Calculated properties

Task: estimate the rev-vdW-DF2 result for γ-InSe [R3m] (at 6 GPa).
Answer: calculated band gap 0.5 eV
Experimentally, InSe (γ, R3m) at ambient pressure has a band gap of 1.25 eV (single crystal, 298 K, PL peak energy, exfoliated multilayer flake about 20 nm thick, photoluminescence).